[r2SCAN-D4/SMD//B3LYP-D4] Al–P bond cleavage in AlCl2(H2O)-PH2 (a cluster model of AlP) by H3PO4 in aqueous solution, 3 additional explicit water molecules, 1 M etchant, alternative to the lowest pathway found, incoming group binds to the metal first (remark: this method missed its lab check; rough, as a constrained structure stands in for a saddle; the metal has fewer neighbors than in many solids, so may react far more easily than its film; the metal may hold too few waters; ωB97M-V's barriers on metals are below measured ones): ΔG‡ at 25 °C (maximum rise in G from the reactants or any prior minimum) = 47.5 kJ/mol
[r2SCAN+rVV10] wurtzite Al0.86Sc0.14N(0001) film sandwiched between two Ir(111) electrodes under short-circuit boundary conditions, 8 cation layers, ordered zigzag chains of the minority cation, mismatch taken up by straining the fcc Ir, abrupt interfaces, no domain walls (remark: not checked against measurements): normal component of the zero-field polarization for the geometry of the film's central layers, measured from the centrosymmetric layered hexagonal structure = 124.4 μC cm⁻², electric displacement D at the film center = 125.2 μC cm⁻², out-of-plane strain at the film center relative to bulk with the same in-plane lattice parameters = 0.0 %, bulk-averaged out-of-plane polar cation–anion offset Δz_bulk = 0.56 angstrom
[rev-vdW-DF2] bare gold (111) substrate, band of the antisymmetric deformation of CH3 bonded to N (4 modes per cell) at the reacting site after the step SiMe3(NMe2) → SiMe3* + NMe2*, slab model with a cell area of 1.2 nm² (remark: such values missed their lab check in r2SCAN+rVV10; the real surface's full reconstruction is left out; the product may have lower forms): harmonic band position averaged over modes with intensities as weights = 1420 cm-1
[r2SCAN+rVV10] Zr_Pt point defect in suspended monolayer 1T-PtSe2 (remark: such values missed their lab check): (+/0) defect level above the top of the valence band = -0.15 eV, (+/0) defect level below the bottom of the conduction band = 1.72 eV, (+1/0) transition level referenced to vacuum = -6.10 eV, (0/−) defect level above the top of the valence band = 1.84 eV, (0/−) defect level below the bottom of the conduction band = -0.26 eV, (0/-1) transition level referenced to vacuum = -4.11 eV
[HSE06 on r2SCAN geometries] amorphous ternary oxide containing indium and gallium in a mole ratio of 1 to 2, Ga atom (neighbours O at 1.81, 1.84, 1.86 and 1.87 Å; nearest metal Ga at 2.93 Å; 7.22 Å from the defect) at an O vacancy holding one H (charge 0; as H on metal; the missing O was bonded to 4 Ga; nearest metals Ga at 1.7 Å, Ga at 2.0 Å, Ga at 2.1 Å, Ga at 2.1 Å and Ga at 3.3 Å) (remark: not checked against measurements; a learned potential made the glass; this method's Ga and In couplings were 30 to 70% too small in two measured radicals; the isotropic part lacks core polarization; this form is never the stable one in HSE06): ⁶⁹Ga Fermi-contact hyperfine constant = 46.7 MHz, principal hyperfine parameter A_ii(⁶⁹Ga), smallest by absolute value = 44.1 MHz, principal value of A(⁶⁹Ga) with the second-largest magnitude = 44.3 MHz, ⁶⁹Ga hyperfine tensor eigenvalue of greatest magnitude = 51.8 MHz
[ωB97X-D3(BJ)] insertion reaction AlH(CH3)2 + GeH2 → Al(GeH3)(CH3)2 in the gas phase: entropy of reaction at 298 K and 1 bar = -142.8 J/(mol K), zero-point energy difference (products minus reactants) = 15.1 kJ/mol
[r2SCAN+rVV10] SH/H-terminated Ge(100)-(2×1), one SH and one H per dimer, with the SH groups all on one side of the row, etch step (*Ge)2(*GeH)Ge(SH) + HF(g) + HF(g) → (*Ge)(*GeH)GeF(SH) + *GeH + HF(g) (HF breaking the Ge-Ge back bond, with a second HF as the proton's relay), site Ge, bonds at the start: S 2.26 Å, Ge 2.45 Å, Ge 2.46 Å, Ge 2.50 Å, 1.28 nm² cell (remark: this method missed its lab check on barriers): activation energy from the adsorbed state = 1.50 eV, energy of the transition state relative to the isolated reactants = 0.46 eV, activation energy of the reverse reaction, measured from the adsorbed products = 0.55 eV
[r2SCAN+rVV10] polar orthorhombic HfO2 (space group Pca2_1) with 12.5% of the cations replaced by Sc and 6.25% by W, fully relaxed, one Hf26Sc4W2O64 SQS, uniform shift-across (SA) switching path through Pbcm, O passing through the cation planes (remark: this method missed its lab check; real films switch at far lower fields): intrinsic E_c from the steepest slope of the path (forward) = 19.2 MV/cm, ideal coercive field from the steepest point of the switching energy profile, backward = 20.4 MV/cm
[PW6B95-D3(BJ)//ωB97X-D3(BJ)] gas-phase insertion WH2Cp2 + SiF2 → WH(SiHF2)Cp2 (remark: the same calculation in ωB97M-V missed its lab check on activation energies): activation enthalpy ΔH‡ at 298 K for the singlet pathway from isolated reactants = 78.0 kJ/mol
[rev-vdW-DF2] adsorbate-free Co(0001) surface, ordered monolayer of the thiol C12H10S (R-SH → RS* + ½ H2, R = biphenyl-4-yl), molecular coverage 3.17 nm⁻², 1 per periodic cell (remark: this kind of calculation missed its lab check): ML thickness (top atom of uncoated substrate to top atom of film, leaving out H) = 7.7 angstrom
[HSE06] tellurantimony (Sb2Te3), Ca on the Sb site: Ca–Te nearest-neighbour bond length for charge -1 = 3.14 angstrom, Ca dopant offset from the lattice site at q = -1 = 0.06 angstrom
[RPBE on rescaled rev-vdW-DF2 geometries] O out-diffusion at the Co/Si-terminated CoSi(100) surface, least tightly bound of 4 adsorbed O per cell (5.1 per nm²), returning to its most stable surface site from its most stable site up to 2.15 Å below, with the others kept on the surface (remark: not checked against measurements; the saddle leads to a state with another adatom moved): overall barrier height excluding zero-point energy = 0.14 eV